Simulation summary

1. rocksalt SnSe (Fm-3m): r2SCAN+rVV10 mass per unit volume 6.13 g/cm^3, energy relative to competing phases 40 meV per atom, cohesive energy 3.52 eV atom⁻¹, total DOS at the Fermi energy 0.01 per eV per atom; vs lab value: SnSe (Pnma): cohesive energy 619 kJ/mol (heats of formation); SnSe (orthorhombic, Pnma): density 6.179 g/cm³ (300 K)
2. NiIr2Ge6 (nickel iridium germanide) (Immm), (101)-oriented surface: RPBE (remark: on (101), next to Ni) RPBE energy barrier for dissociative chemisorption of H2(g) 0.75 eV, RPBE transition-state energy for H2 dissociation 0.75 eV
3. Zn7CdCu16Si7PoTe32 (P-42m): HSEsol cell volume per atom 27 Å3/atom
4. InTi3N2 (indium titanium nitride) (P63/mmc), isolated O solute atom: r²SCAN solution energy of O on the N site -4.40 eV, enthalpy of solution of O substituting for N at the solubility limit 0.53 eV, volume change per O atom substituting for N -0.3 Å³
5. Ag2SnTe3 (silver tin telluride) (Imm2), (010)-oriented surface: RPA, on RPBE's structures (remark: relaxed again to a volume 10% larger than its try's) adsorption energy of OH in the random phase approximation 1.25 eV
6. Cu2LiSbS4 (I-42m): HSE cell volume per atom 20 Å3/atom
7. InSn2Bi (I-42d): r2SCAN+rVV10 mass per unit volume 6.30 g/cm^3, energy relative to competing phases 99 meV per atom, cohesive energy 2.92 eV atom⁻¹, total DOS at the Fermi energy 0.11 per eV per atom
8. PdGe64 (palladium germanide) (R-3m): r²SCAN compression modulus 70 GPa
9. CaMgO2 (Pnma): r²SCAN E_f -3.0 eV atom⁻¹
10. Ce2Co3Ga (P63/mmc): r²SCAN rigidity modulus 20 GPa, Young's modulus E 56 GPa
11. Rh5Si4 (rhodium silicide) (P21/m), (301)-oriented surface: r²SCAN surface energy σ 1.9 J m⁻²
12. CdCu16Sr7Si8Se32 (C2): r2SCANh calculated E_gap 1.9 eV
13. V2F9 (vanadium fluoride) (P21/c): r2SCAN+rVV10 rigidity modulus 16 GPa, Young's modulus E 37 GPa
14. BaTh5P6 (P-3m1): r²SCAN compression modulus 96 GPa
15. Be4Zn2SeS5 (Cm): HSE06 with spin-orbit coupling where it matters, averaged at 300 K, over all directions average hole effective mass (HSE06) 0.67 mₑ
16. La4Pt9Ga24 (C2/m), (112) surface: r²SCAN workfunction 3.8 eV